crystal; system; functional; largest Cl–Mo–O bond angle [°]
gaseous MoCl3(OEt); name: trichloro(ethoxo)molybdenum; ωB97X-D3(BJ); 116
gaseous MoCl3(OMe); name: trichloro(methoxo)molybdenum; ωB97X-D3(BJ); 113
gaseous MoCl3(OtBu); name: (tert-butoxo)trichloromolybdenum; ωB97X-D3(BJ); 117